With DFT (PBE), we obtain for GaAlO₃ (R3̄c) (remark: without LO-TO splitting) a maximum zone-center phonon frequency (no LO-TO splitting) of 689 cm-1.
Calculations on M'-type yttrium tantalate ([010] axis strained uniaxially by +2%) with DFT (PBE) yield a first-shell O bond distance (max.) of 2.002 Å and a mean transverse strain ε_trans of -0.339 %.
With PBE+U, we obtain for MnCoGeO₄ (C2/m) a V/N of 11.3 Å³ per atom.
Calculations on Ca₄Pd₄NiAs₅ (Cmcm) with DFT (PBE) yield a maximum local spin moment of 0.000 Bohr magnetons.